Simulation summary

- ZrNb2N2 [R-3m]: G0W0 from r²SCAN τe at 2 eV (G₀W₀) 7.0 fs, inelastic mean free path of electrons at 2 eV from one-shot GW 3.3 nm, inelastic mean free path of electrons at 5 eV from one-shot GW 0.7 nm, hot-hole lifetime at 2 eV (G0W0) 8.2 fs, G0W0 hole inelastic mean free path at 2 eV 1.9 nm
- ZrGeSi [P6̄m2]: G0W0 from r²SCAN τe at 2 eV (G₀W₀) 5.3 fs, inelastic mean free path of electrons at 2 eV from one-shot GW 3.4 nm, inelastic mean free path of electrons at 5 eV from one-shot GW 1.1 nm, hot-hole lifetime at 2 eV (G0W0) 7.8 fs, G0W0 hole inelastic mean free path at 2 eV 4.3 nm